{"compound": "Au1 Fe1 La3", "space_group": "C2/m", "method": "r2SCAN", "largest magnetic moment from the spin density integrated over an atomic sphere [μB]": 2.51}
{"compound": "Cs3 Np3 Se8 Sn1", "space_group": "R-3m", "method": "r2SCAN+rVV10", "degree of transport spin polarisation [%]": 12}
{"compound": "CrRuIrAl", "space_group": "F-43m", "method": "r2SCAN", "mean Cr spin magnetic moment including the spin polarization it induces [μB]": 2.08}
{"compound": "Au3 Br2 Cl1 Cs6", "space_group": "C2/m", "method": "r2SCAN+rVV10", "main component Vzz of the EFG tensor at Br [×10²¹ V/m²]": -0.179, "Br-site field-gradient asymmetry parameter": 0.01, "magnitude of the Br quadrupole coupling constant [MHz]": 1.34, "highest Br NQR frequency [MHz]": 0.668, "main component Vzz of the EFG tensor at Cl [×10²¹ V/m²]": 0.128, "Cl-site field-gradient asymmetry parameter": 0.13}